DFT results

* m-HfO2, lutetium–carbon defect pair (Lu_Hf–C_O), charge +2, spin 1/2, on the O site with 3 Hf at a mean 2.08 Å, about C1 symmetry, nucleus: O with 1 C at 1.37 Å, 1 Hf at 2.13 Å and 1 Lu at 2.28 Å, 1.37 Å from the atom with the most spin: DD-PBE0 on HSE06 geometries isotropic ¹⁷O hyperfine constant A_iso -13.3 MHz, ¹⁷O dipolar hyperfine coupling T (A∥ = a_iso + 2T) -21.4 MHz, ¹⁷O nuclear quadrupole coupling e²Qq/h -7.64 MHz, site spin magnetisation (Voronoi-cell integration) 0.122 electrons
* theta-Al2O3 [C2/m, #12], hydrogen–hafnium defect pair (H_i–Hf_Al), charge +1, spin 1/2, on the Al site with 6 O at a mean 1.93 Å, about Cs symmetry, nucleus: O with 4 Al at 1.79 to 2.00 Å, 2.48 Å from the atom with the most spin, mean of 2 alike: DD-PBE0 on HSE06 geometries (remark: this charge is never the stable one) isotropic ¹⁷O hyperfine constant A_iso -10.7 MHz, ¹⁷O dipolar hyperfine coupling T (A∥ = a_iso + 2T) -1.46 MHz, ¹⁷O nuclear quadrupole coupling e²Qq/h -0.92 MHz, site spin magnetisation (Voronoi-cell integration) 0.009 electrons